r2SCAN gives an O atom (bonded to 2 In and 1 Ga; 2.23 Å from the defect) at interstitial H (charge +1; as a hydroxyl; nearest metals Ga at 2.4 Å, Ga at 2.7 Å, Zn at 2.7 Å, Ga at 2.8 Å and Ga at 3.2 Å) in amorphous InGaZnO₄ (remark: such values missed their lab check; a learned potential made the glass; includes a lasting rearrangement of the glass) an electric quadrupole coupling constant C_Q of the O-17 nucleus of 4.98 MHz and an EFG asymmetry parameter η of 0.77.